Calculations on orthorhombic Br7 Cs1 Sb2 (space group #42) with r2SCAN+rVV10 yield a ρ_calc of 4.29 g/cm3 and an E_coh per atom of 2.62 eV atom⁻¹.